DFT results

Calculations on rhombohedral sodium lead manganese bromide (Na2PbMnBr6) (space group R3) with HISS yield a calculated widest gap near the Fermi level of 4.301 eV, a calculated gap between filled and empty levels of 4.301 eV and a largest spin moment on one atom of 4.706 μB.

With HSE06 hybrid DFT, we obtain for trigonal barium iron lead oxide (Ba3Fe2PbO9) (space group P-3m1) a density of states within about 0.4 eV of the Fermi level of 0.079 states/eV per atom, a spin polarisation near the Fermi level of 94.81 % and a largest spin moment on one atom of 3.692 μB.

Calculations on the (10-10) surface of rhombohedral W-Co-Ni compound W2Co3Ni3 (space group R32) (9.7 Å thin film) with r2SCAN meta-GGA (remark: doubtful: the cells may be in different spin or electronic states, so their differences needn't come from the stated change) yield a surface energy of 2.95 J/m².

With BLYP, we obtain for the (001) surface of cubic manganese telluride (MnTe2) (space group Pa-3) (6.3 Å thin film) a work function of 4.04 eV.